{"compound": "OH-terminated amorphous SiO₂ (4.1 OH nm⁻²)", "system": "reaction O-H* + Mn(EtCp)2 → O-Mn(EtCp)* + EtCpH (Mn(EtCp)2 = bis(ethylcyclopentadienyl)manganese), surface cell area 1.45 nm²", "method": "optB88-vdW//r²SCAN+rVV10", "remark": "r2SCAN+rVV10 missed its lab check on barriers; includes a change of spin, on which the methods differ by about 1 eV; one patch of a glass that a learned potential made; the slab has a lower form", "activation barrier from the adsorbed state [eV]": 1.52}
{"compound": "clean TiN(100) surface", "system": "reaction PC4H10O3* → C4H8 + PH2O3* at a full inhibitor layer of butylphosphonic acid (bound by BuPO3H2 → PC4H10O3* + ½ H2; 5.6 per nm²), surface cell area 1.78 nm²", "method": "optB88-vdW//r²SCAN+rVV10", "remark": "r2SCAN+rVV10 missed its lab check on layers' densities and losses; other bonds change too; the saddle may be that of another motion", "reaction barrier [eV]": 4.25}
{"compound": "OH-terminated amorphous HfO₂ (6.7 OH nm⁻²)", "system": "reaction O-H* + Hf(OiPr)4 → O-Hf(OiPr)3* + iPrOH (Hf(OiPr)4 = tetraisopropoxohafnium) at a full inhibitor layer of bis(dimethylamino)dimethylsilane (bound by SiMe2(NMe2)2 + H* → SiC4H12N* + C2H7N; 1.7 per nm²), less one molecule per cell,, surface cell area 1.19 nm²", "method": "optB88-vdW//r²SCAN+rVV10", "remark": "not checked against measurements; crowded by its periodic images; one patch of a glass that a learned potential made", "activation barrier from the adsorbed state [eV]": 0.33}
{"compound": "OH-covered wurtzite CoO(0001) (5.7 bridging OH/nm²) as a model for the native oxide on Co", "system": "reaction O-H* + RuCpEt(CO)2 → O-Ru(C5H5)(CO)2* + C2H6 (RuCpEt(CO)2 = dicarbonyl(cyclopentadienyl)(ethyl)ruthenium), surface cell area 1.40 nm²", "method": "rev-vdW-DF2//r²SCAN+rVV10", "remark": "r2SCAN+rVV10 missed its lab check on barriers; this method nearly closes the oxide's gap", "activation barrier from the adsorbed state [eV]": 1.63, "apparent activation energy relative to the separated reactants [eV]": 1.10}
{"compound": "clean Ir(111) surface", "system": "reaction Hf(NMe2)4 → C8H23HfN4* + H* (by C-H scission; Hf(NMe2)4 = tetrakis(dimethylamido)hafnium), surface cell area 1.02 nm²", "method": "rev-vdW-DF2//r²SCAN+rVV10", "remark": "r2SCAN+rVV10 missed its lab check on barriers; crowded by its periodic images", "activation barrier from the adsorbed state [eV]": 0.80, "apparent activation energy relative to the separated reactants [eV]": -2.58}
{"compound": "amorphous MoO3 with 4.1 OH per nm² (a model of molybdenum's native oxide)", "system": "reaction C4H9S* + H2O → BuSH + OH* at a full inhibitor layer of butanethiol (bound by BuSH + OH* → C4H9S* + H2O; 4.1 per nm²), 1.46 nm² cell", "method": "optB88-vdW//r²SCAN+rVV10", "remark": "r2SCAN+rVV10 missed its lab check on layers' densities and losses; from a constrained structure, not a true saddle; one patch of a glass that a learned potential made", "activation barrier from the adsorbed state [eV]": 1.21, "apparent activation energy relative to the separated reactants [eV]": 0.76}
{"compound": "clean W(110) surface", "system": "reaction C6H6N* + H2O → aniline + OH* at a full inhibitor layer of aniline (bound by aniline → C6H6N* + ½ H2; 2.7 per nm²), surface cell area 1.48 nm²", "method": "rev-vdW-DF2//r²SCAN+rVV10", "remark": "r2SCAN+rVV10 missed its lab check on layers' densities and losses", "activation barrier from the adsorbed state [eV]": 0.46, "apparent activation energy relative to the separated reactants [eV]": 0.11, "energy of the adsorbed products relative to the separated reactants [eV]": -0.80, "ΔEr for non-interacting reactants going to non-interacting products [eV]": 1.50, "reaction energy for desorption of the gaseous product [eV]": 2.30}
{"compound": "bare Ru(10-10)", "system": "reaction Hf(NMe2)4 → C8H23HfN4* + H* (by C-H scission; Hf(NMe2)4 = tetrakis(dimethylamido)hafnium), 0.92 nm² cell", "method": "RPBE//r²SCAN+rVV10", "remark": "r2SCAN+rVV10 missed its lab check on barriers; crowded by its periodic images; its electronic state is in doubt; r2SCAN+rVV10's magnetism here may be an artefact", "activation barrier from the adsorbed state [eV]": 0.33, "apparent activation energy relative to the separated reactants [eV]": -0.34}
{"compound": "Si(100)-(2×1), with one H on each dimer atom, carrying the product of Si-H* + Mo(NMe2)4 → Si-Mo(NMe2)3* + HNMe2", "system": "reaction Mo(NMe2)3* + H2 → MoH(NMe2)2* + HNMe2, 1.18 nm² cell", "method": "rev-vdW-DF2//r²SCAN+rVV10", "remark": "not checked against measurements; a lower path may exist; the precursor's own reaction is doubtful", "activation barrier from the adsorbed state [eV]": 1.13, "apparent activation energy relative to the separated reactants [eV]": 0.87}
{"compound": "Cu₂O(100) with 5.6 μ-OH/nm² (a copper native-oxide model) bearing the O-MoO₂Br* product of O-H* + MoO₂Br₂ → O-MoO₂Br* + HBr", "system": "reaction MoO2Br* + H2 → MoHOBr(OH)*, surface cell area 1.43 nm²", "method": "HSE06-D3(BJ)//r²SCAN+rVV10", "remark": "not checked against measurements; a lower path may exist; its electronic state is in doubt; the path was followed in a higher electronic state", "activation barrier from the adsorbed state [eV]": 1.53, "apparent activation energy relative to the separated reactants [eV]": 1.46}
{"compound": "disordered RuO₂ on Ru(0001) with an OH density of 3.8 nm⁻² (ruthenium native-oxide model)", "system": "reaction Ru(chd)(CO)3 → C9H7O3Ru* + H* (by C-H scission; Ru(chd)(CO)3 = tricarbonyl(1,3-cyclohexadiene)ruthenium), surface cell area 1.57 nm²", "method": "optB88-vdW//r²SCAN+rVV10", "remark": "r2SCAN+rVV10 missed its lab check on barriers; a lower, reacted state exists; its electronic state is in doubt; one patch of a glass that a learned potential made", "activation barrier from the adsorbed state [eV]": 1.10}
{"compound": "clean Cu(111) surface", "system": "reaction MoO2(acac)2 → MoO2(acac)* + acac* (MoO2(acac)2 = bis(acetylacetonato)dioxomolybdenum), surface cell area 1.48 nm²", "method": "r²SCAN+rVV10", "remark": "this method missed its lab check on barriers; a higher saddle may lie on the way; crowded by its periodic images; the saddle may be that of another motion", "activation barrier from the adsorbed state [eV]": 1.37, "apparent activation energy relative to the separated reactants [eV]": -0.82}
{"compound": "OH-terminated amorphous Al₂O₃ (7.2 OH nm⁻²)", "system": "reaction O-[C4H12NSi]* + MoO2(acac)2 → O-MoO(acac)2(O[C4H12NSi])* (MoO2(acac)2 = bis(acetylacetonato)dioxomolybdenum) at a full inhibitor layer of bis(dimethylamino)dimethylsilane (bound by SiMe2(NMe2)2 + H* → SiC4H12N* + C2H7N; 1.8 per nm²), surface cell area 1.11 nm²", "method": "ωB97M-V//r²SCAN+rVV10", "remark": "not checked against measurements; crowded by its periodic images; one patch of a glass that a learned potential made; the slab has a lower form", "activation barrier from the adsorbed state [eV]": 2.83}
{"compound": "Mo(110)-(2×1)-O (0.5 ML, threefold hollow sites)", "system": "reaction RuCp2 → C10H9Ru* + H* (by C-H scission, with the H going to the surface's O; RuCp2 = bis(cyclopentadienyl)ruthenium), surface cell area 1.12 nm²", "method": "optB88-vdW//r²SCAN+rVV10", "remark": "r2SCAN+rVV10 missed its lab check on barriers", "activation barrier from the adsorbed state [eV]": 0.71, "apparent activation energy relative to the separated reactants [eV]": -0.10}
{"compound": "H-terminated Si₀.₅Ge₀.₅(100)-(2×1) (one H per dimer atom)", "system": "reaction Ge-H* + SiH3Cl → Ge-SiH3* + HCl, surface cell area 1.22 nm²", "method": "HSE06-D3(BJ)//r²SCAN+rVV10", "remark": "r2SCAN+rVV10 missed its lab check on barriers; one random arrangement of the alloy", "activation barrier from the adsorbed state [eV]": 1.75, "apparent activation energy relative to the separated reactants [eV]": 1.35}
{"compound": "(0001) face of 4H-SiC with a single hydrogen atom on every outermost silicon", "system": "reaction Si-H* + Hf(NEtMe)4 → Si-Hf(NEtMe)3* + HNEtMe (Hf(NEtMe)4 = tetrakis(ethylmethylamido)hafnium), surface cell area 1.56 nm²", "method": "ωB97M-V//r²SCAN+rVV10", "remark": "r2SCAN+rVV10 missed its lab check on barriers; a lower path may exist; on the hexagonally stacked one of this polytype's two terraces; the saddle may be that of another motion", "activation barrier from the adsorbed state [eV]": 1.54, "apparent activation energy relative to the separated reactants [eV]": 0.73}
{"compound": "NH₂/NH₃-terminated AlN(0001) (75%/25% of top-layer Al sites) after N-H* + MoO₂Br₂ → N-MoO₂Br* + HBr", "system": "reaction MoO2Br* + H2 → MoHO2* + HBr, surface cell area 1.00 nm²", "method": "rev-vdW-DF2//r²SCAN+rVV10", "remark": "not checked against measurements; an unconfirmed saddle; the polar slab has an unscreened field; the precursor's own reaction is doubtful", "activation barrier from the adsorbed state [eV]": 1.48, "apparent activation energy relative to the separated reactants [eV]": 1.40}
{"compound": "β-Si3N4(0001) with 6.0 Si-H and 6.0 NH per nm²", "system": "reaction Si-H* + Ru(EtCp)2 → Si-Ru(EtCp)* + EtCpH (Ru(EtCp)2 = bis(ethylcyclopentadienyl)ruthenium), 1.50 nm² cell", "method": "HSE06-D3(BJ)//r²SCAN+rVV10", "remark": "r2SCAN+rVV10 missed its lab check on barriers", "activation barrier from the adsorbed state [eV]": 2.86, "apparent activation energy relative to the separated reactants [eV]": 1.93}
{"compound": "clean Co(0001) surface", "system": "reaction Ru(PhEt)(Et-chd) → Ru(PhEt)* + Et-chd* (Ru(PhEt)(Et-chd) = (1-ethyl-1,4-cyclohexadiene)(ethylbenzene)ruthenium), surface cell area 1.47 nm²", "method": "RPBE//r²SCAN+rVV10", "remark": "r2SCAN+rVV10 missed its lab check on barriers; from a constrained structure, not a true saddle; the adsorbed molecule has a nearly broken bond", "activation barrier from the adsorbed state [eV]": -0.34}
{"compound": "hydroxylated monoclinic ZrO2(-111), with 4.5 bridging OH per nm², carrying the product of O-H* + Ru(dmpd)2 → O-Ru(dmpd)* + Hdmpd", "system": "reaction Ru(dmpd)* + H2 → RuH(dmpd)* + H* (with that H on an atom that held the fragment), surface cell area 1.33 nm²", "method": "ωB97M-V//r²SCAN+rVV10", "remark": "not checked against measurements; includes a rearrangement of the surface; the precursor's own reaction is doubtful", "activation barrier from the adsorbed state [eV]": 0.84}
{"compound": "bare NiSi(010) surface, indexed in Pnma with b as the shortest axis", "system": "reaction Ru(EtCp)2 → Ru(EtCp)* + EtCp* (Ru(EtCp)2 = bis(ethylcyclopentadienyl)ruthenium), surface cell area 1.13 nm²", "method": "rev-vdW-DF2//r²SCAN+rVV10", "remark": "r2SCAN+rVV10 missed its lab check on barriers; a higher saddle may lie on the way; crowded by its periodic images; the adsorbed molecule has a nearly broken bond; the slab has a lower form", "activation barrier from the adsorbed state [eV]": 0.45}
{"compound": "a-Ta₂O₅ (4.7 OH/nm²) bearing O-Mo(PhEt)(PhEt·H)* formed by O-H* + Mo(PhEt)2 → O-Mo(PhEt)(PhEt·H)*", "system": "reaction Mo(PhEt)(PhEt·H)* + H2 → MoH(PhEt)* + PhEt·H2, surface cell area 1.27 nm²", "method": "HSE06-D3(BJ)//r²SCAN+rVV10", "remark": "not checked against measurements; a lower path may exist; a structure isn't fully relaxed; includes a rearrangement of the surface; its electronic state is in doubt; one patch of a glass that a learned potential made; the precursor's own reaction is doubtful; the reference surface isn't in its lowest form; the saddle may be that of another motion; the slab has a lower form; the surface rearranged as it relaxed", "activation barrier from the adsorbed state [eV]": 1.17}
{"compound": "(0001) facet of hexagonal La₂O₃ bearing 10.0 hydroxyl (OH) groups per square nanometer", "system": "reaction [C6H6N]* + MoCl5 → Cl* + [C6H6N]MoCl4 at a full inhibitor layer of aniline (bound by aniline + OH* → C6H6N* + H2O; 3.3 per nm²), surface cell area 1.20 nm²", "method": "HSE06-D3(BJ)//r²SCAN+rVV10", "remark": "not checked against measurements; from a constrained structure, not a true saddle; the adsorbed precursor is ionized, so this holds only at about one per cell; the constraint may raise the top; the slab has a lower form; the surface has many forms, and lower ones may exist", "activation barrier from the adsorbed state [eV]": 0.49}
{"compound": "Ge(100)-(2×1) with H-Ge-Ge-H surface dimers (one H per dimer atom)", "system": "reaction Ge-H* + B2H6 → Ge-B2H5* + H2, surface cell area 1.28 nm²", "method": "HSE06-D3(BJ)//r²SCAN+rVV10", "remark": "r2SCAN+rVV10 missed its lab check on barriers; a higher saddle may lie on the way; other bonds change too; the saddle may be that of another motion", "activation barrier from the adsorbed state [eV]": 1.27, "apparent activation energy relative to the separated reactants [eV]": 0.99}